Simulation summary

r2SCAN+rVV10 predicts that antipolar o-Hf0.5Zr0.5O2 (Pbca) with 12.5% of cation sites occupied by Lu and 12.5% by Nb (unstressed, disorder represented by a single Hf12Zr12Lu4Nb4O64 quasirandom cell) (remark: not checked against measurements) has an energy relative to the polar Pca21 phase of -15.5 meV per formula unit. HSE06 on r2SCAN geometries gives a Zn atom (bonded to 4 O; 3.12 Å from the defect) at interstitial H (charge -1; as a hydroxyl; nearest metals Zn at 2.5 Å, Zn at 2.5 Å, Zn at 2.5 Å, Zn at 2.6 Å and Zn at 3.1 Å) in amorphous In-Ga-Zn-O (In:Ga:Zn = 1:1:4) (remark: such values missed their lab check; a learned potential made the glass; metals trap two of the electrons, and in HSE06 such forms are almost never as stable as charge +1) a quadrupole coupling C_Q of ⁶⁷Zn of 19.5 MHz. r2SCAN predicts that the Mn interstitial in beta-Si3N4 (remark: a lower state may be missing) has a unpaired electrons (charge +2) of 5, a unpaired electrons (charge +1) of 4, a unpaired electrons (charge 0) of 3, a unpaired electrons (charge -2) of 3, a unpaired electrons (charge -3) of 4 and a unpaired electrons (charge -4) of 1. r2SCAN-D4//ωB97X-D3(BJ) predicts that the gas-phase ion-pair formation e⁻ + IrCp(NCMe) → Ir(NCMe)⁺ + Cp⁻ + e⁻ (NCMe: acetonitrile) (remark: not checked against measurements) has a thermochemical threshold energy at 0 K of 8.94 eV. HSE06 predicts that vacant N site near the junction of Si2N2O with the (001) surface of Si (3.2 Å deep in the a-Si2N2O layer measured from interface 2, bonded to 3 Si) (remark: one site in one model; this method missed its lab check; includes rebonding) has a mass-weighted displacement ΔQ between the charge states (+1/-1) of 13.9 amu^½ Å. RPBE//r2SCAN+rVV10 predicts that the reaction Cl* + H* → HCl(g) (recombinative desorption) at neighbouring atoms of two dimers in one row (Si-Cl and Si-H) on otherwise bare Si(001)-2×1 with one Ga atom paired with the first atom in its dimer (A = 2.36 nm² per surface cell) (remark: r2SCAN+rVV10 missed its lab check on barriers) has an activation barrier of 2.43 eV, a reverse barrier (from the adsorbed products) of 0.18 eV and an overall barrier (largest rise from any state to a later one, desorption included) of 2.43 eV. HSE06-D3(BJ)//r2SCAN+rVV10 predicts that the reaction O-H* + TiCl4 → O-TiCl3* + HCl at a full inhibitor layer of aniline (bound by aniline + OH* → C6H6N* + H2O; 2.7 per nm²) on amorphous TiO2 with 4.1 OH per nm² (1.46 nm² cell) (remark: not checked against measurements; one patch of a glass that a learned potential made) has a transition-state energy (relative to the separated reactants) of -1.41 eV, an activation barrier (from the adsorbed state) of 0.84 eV, a shift of the transition-state energy by the inhibitor (inhibited less uninhibited surface, each at its best site) of -0.12 eV, a reaction energy (from the separated reactants to the adsorbed products) of -1.41 eV and a reaction energy (from the separated reactants to the separated products) of -1.11 eV. r2SCAN+rVV10 gives the reaction O-H* + MoCl5 → O-MoCl4* + HCl at a full inhibitor layer of CF3COOH (bound by CF3COOH + OH* → C2O2F3* + H2O; 3.4 per nm²) on amorphous SiO2 surface with an OH density of 4.1 nm⁻² (A = 1.45 nm² per cell) (remark: one patch of a glass that a learned potential made; the slab has a lower form) a reacting H-Cl distance at the transition state of 1.42 Å, a reacting Mo-O distance at the transition state of 2.11 Å, a reacting O-H distance at the transition state of 1.38 Å and a reacting Mo-Cl distance at the transition state of 2.63 Å. LAK on r2SCAN geometries gives an O atom (bonded to 1 In, 1 Ga and 2 Zn; 2.68 Å from the defect) at an O vacancy holding two H (charge +2; as one H on metal and a hydroxyl; the missing O was bonded to 1 In, 1 Ga and 2 Zn; nearest metals Zn at 1.7 Å, Ga at 2.0 Å, Zn at 2.1 Å, In at 3.0 Å and Ga at 3.4 Å) in amorphous In-Ga-Zn-O (In:Ga:Zn = 3:1:2) (remark: such values missed their lab check; a learned potential made the glass; includes a lasting rearrangement of the glass) a quadrupole coupling C_Q of ¹⁷O of 2.49 MHz. r2SCAN gives the 16 O atoms (those within 4 Å of the defect) at an O vacancy holding one H (charge -1; as H on metal; the missing O was bonded to 2 In, 1 Ga and 1 Zn; nearest metals In at 1.9 Å, Ga at 1.9 Å, Zn at 2.0 Å, In at 2.7 Å and Ga at 3.6 Å) in a-InGaZnO4 obtained at a quenching rate of 270 K ps⁻¹ (remark: not checked against measurements; a learned potential made the glass; it may ionize in a larger cell; metals trap two of the electrons, and in HSE06 such forms are almost never as stable as charge +1; without the cell's charged background, about 0.2 eV higher per unit of positive charge) a mean initial-state O 1s binding-energy shift (relative to the same atoms without the defect) of -0.08 eV. rev-vdW-DF2 gives OH on the (0001) surface of cobalt (remark: this method missed its lab check) a formation energy (against H2O(g) and H2(g)) of -0.57 eV. r2SCAN on HSE06 geometries predicts that the As interstitial in Si (charge 0, spin 1/2, about Cs symmetry, nucleus: Si with 4 Si at 2.31 to 2.36 Å, 3.77 Å from the atom with the most spin, mean of 2 alike) has a net spin on the atom (in its Voronoi cell) of 0.020 electrons. PBEsol on r2SCAN geometries gives shear displacement of 1/2[1-10] across the (111) slip plane in InSb (space group No. 216) (shuffle set, normal strain of −3% (negative = compressive), energies as enthalpies at that constant normal stress) (remark: not checked against measurements) a unstable stacking fault energy (relaxed only along the normal) of 595 mJ/m². r2SCAN+rVV10 gives the reaction O-H* + Zr(NMe2)4 → O-Zr(NMe2)3* + HNMe2 (first ligand exchange) on hydroxylated ZrO2 (monoclinic) (-111), 4.5 bridging OH/nm^2 (A = 1.33 nm² per surface cell) a H-N distance at the transition state (a bond that the reaction forms) of 1.40 Å, a Zr-O distance at the transition state (a bond that the reaction forms) of 2.32 Å, a O-H distance at the transition state (a bond that the reaction breaks) of 1.15 Å, a Zr-N distance at the transition state (a bond that the reaction breaks) of 2.30 Å and a lower bound on the transition state's imaginary frequency of 649 cm-1. scalar-relativistic Hartree-Fock predicts that a free pair of neutral iron and krypton atoms (lowest unrestricted SCF solution located) (remark: unlike r2SCAN's) has a net number of unpaired spins (0.35 Å apart) of 4, a net number of unpaired spins (0.5 Å apart) of 2, a net number of unpaired spins (1.3 Å apart) of 4, a net number of unpaired spins (1.4 Å apart) of 4, a net number of unpaired spins (1.5 Å apart) of 4 and a net number of unpaired spins (1.6 Å apart) of 4. LC-ωPBE-D3(BJ)/SMD//B3LYP-D4 predicts that the reaction of the silicon oxynitride model cluster Si(OSiH3)(NH2)2-NHSiH3 with aqueous HF2⁻ to break the Si–N bond (with 3 extra explicit water molecules and 1 M etchant, via an associative route) (remark: this method missed its lab check; the change with temperature is unreliable; probably overstates the barrier, as another protonated group would leave first; ωB97M-V's Si-N barriers are far below those from measured etch rates) has a log10 of the Eyring rate per bond in s⁻¹ (80 °C, 1 mol/L of etchant) of 0.6. r2SCAN+rVV10 predicts that a wurtzite-phase GaN (0001) layer between two grounded O-terminated RuO2 (101) contacts (8 cation planes thick, rutile RuO2 strained to fit the film, single domain, planes counted from the interface that the polarization points away from) (remark: not checked against measurements; the electrode is strained by up to 5.2%; an electrode reconstructed; an interface reacted) has an out-of-plane polar cation-anion offset in cation plane 1 of 1.04 Å, an out-of-plane polar cation-anion offset in cation plane 2 of 0.62 Å, an out-of-plane polar cation-anion offset in cation plane 3 of 0.62 Å, an out-of-plane polar cation-anion offset in cation plane 4 of 0.62 Å, an out-of-plane polar cation-anion offset in cation plane 5 of 0.62 Å and an out-of-plane polar cation-anion offset in cation plane 6 of 0.62 Å. scalar-relativistic r2SCAN gives an isolated pair of neutral Si and Ni atoms (lowest electronic state found) a highest occupied orbital energy (0.2 Å apart) of -5.11 eV, a highest occupied orbital energy (0.25 Å apart) of -3.81 eV, a highest occupied orbital energy (0.3 Å apart) of -3.53 eV, a highest occupied orbital energy (0.35 Å apart) of -3.39 eV, a highest occupied orbital energy (0.4 Å apart) of -4.25 eV and a highest occupied orbital energy (0.45 Å apart) of -5.28 eV. r2SCAN+rVV10 predicts that the reaction HI(g) → I(surface) + 1/2 H2(g) on clean Al(111) surface after uptake of 3.6 I atoms/nm² (surface area of 0.83 nm² per cell) (remark: this method missed its lab check) has a mean reaction energy (from zero up to this coverage) of -1.43 eV. RPBE//r2SCAN+rVV10 predicts that the reaction O-H* + O-SiH2I* → (O)2SiH2* + HI (later ligand exchange; following O-H* + SiH2I2 → O-SiH2I* + HI; the grafted Si is bonded to one O of the surface) on hydroxylated α-Al2O3(0001) surface (15.3 bridging OH nm⁻²) (A = 1.37 nm² per surface cell) (remark: not checked against measurements; other bonds change too) has a reaction energy (to the separated products) of 0.44 eV. transition-state theory on r2SCAN+rVV10 predicts that pentakis(dimethylamido)tantalum adsorbed on a full inhibitor layer of acetylacetone (enol) (bound by Hacac → C5H7O2* + ½ H2; 2.7 per nm²), less one molecule per cell, on bare Cu(111) (1.48 nm² cell, gas at 10 Pa) (remark: not checked against measurements; with estimated vibrations) has a log10 of the equilibrium fractional coverage by the intact molecule, ignoring reactions (250 °C) of -6.6. r2SCAN+rVV10 predicts that a t-Hf0.5Zr0.5O2 (001) slab in vacuum (P42/nmc, 6 cation layers) (2 HF adsorbed on each side of the slab per 26 Å² cell, Hf and Zr on alternating planes, indexed to a 3.6 × 3.6 × 5.2 Å bulk cell) (remark: not checked against measurements; it may have no barrier to the lower form; sensitive to the arrangement of H; only metastable) has a magnitude of the difference between its faces' vacuum levels of 0.00 eV and a change in ionisation energy from the bare film (from the bulk band edge, mean of both faces) of -0.19 eV. HSE06 gives an N dangling bond (backed by two Si) with added H near the interface of nitrided SiO2 on Si(001) (d_int = 2.0 Å (in a-SiO2, from interface #2)) (remark: one site in one model; a lower structure may be missing; this method missed its lab check) a binding energy (positive if bound) relative to a free H atom (charge 0 before and after) of 5.17 eV, a binding energy (positive if bound) relative to a free H atom (Fermi level at the VBM of Si) of 4.93 eV, a binding energy (positive if bound) relative to a free H atom (Fermi level at mid-gap of Si) of 4.37 eV and a binding energy (positive if bound) relative to a free H atom (Fermi level at the CBM of Si) of 3.81 eV. transition-state theory on rev-vdW-DF2//r2SCAN+rVV10 gives MoCl5 adsorbed on a full inhibitor layer of trimethoxy(phenyl)silane (bound by SiPh(OMe)3 → SiC8H11O2* + CH3O*; 1.1 per nm²) on pristine TiN(100) (A = 1.78 nm² per cell) (remark: not checked against measurements; its electronic state is in doubt; with estimated vibrations) a Arrhenius activation energy of molecular desorption (400 °C) of 6.05 eV, a log10 of the rate constant of molecular desorption in s⁻¹ (250 °C) of -39.0, a log10 of the rate constant of molecular desorption in s⁻¹ (400 °C) of -26.0 and a log10 of the rate constant of molecular desorption in s⁻¹ (550 °C) of -17.8.